r²SCAN gives CdHg2Zn2Te5 (R3m) (remark: doubtful) a mean lattice thermal conductivity at 300 K of 1.490 W/(m K), a lattice thermal conductivity across the c axis at 300 K of 1.779 W/(m K), a lattice thermal conductivity along the c axis at 300 K of 0.911 W/(m K) and a mean lattice thermal conductivity at 300 K with a single isotope of each element of 1.501 W/(m K).
PET-OMAD-S (machine-learned potential) gives ScInAlN3 (P3m1) (8 GPa) a mean lattice thermal conductivity at 300 K of 13.02 W/(m K), a lattice thermal conductivity across the c axis at 300 K of 13.78 W/(m K), a lattice thermal conductivity along the c axis at 300 K of 11.49 W/(m K) and a mean lattice thermal conductivity at 300 K with a single isotope of each element of 13.03 W/(m K).
PET-OMAD-S (machine-learned potential) predicts that GeSi5 (Imm2) has a mean lattice thermal conductivity at 300 K of 45.73 W/(m K) and a mean lattice thermal conductivity at 300 K with a single isotope of each element of 49.52 W/(m K).
GGA-PBEsol predicts that Ba2MgTeO6 (Fm-3m) (remark: doubtful) has a mean lattice thermal conductivity at 300 K of 6.805 W/(m K) and a mean lattice thermal conductivity at 300 K with a single isotope of each element of 6.865 W/(m K).